| compound | space group | case | method | N(E) within ~0.2 eV of E$_{F}$ [states/eV per atom] |
|---|---|---|---|---|
| monoclinic Al$_{3}$Pd$_{4}$La | C2/m, No. 12 | +1% equibiaxial strain in (0001) | TM | 0.527 |